Computed values

Compound	Symmetry	Case	Theory	Remark	top zone-centre optical mode [cm^-1]
ZnN6	#14	[010] axis strained uniaxially by -1.5%	r²SCAN+D3(BJ)	without LO-TO splitting	2286